Computed values

DD-RSH-CAM with spin-orbit coupling run on Al2SiTe in No. 115 finished: calculated excess of the least direct gap over the band gap by DD-RSH-CAM = 0.91 eV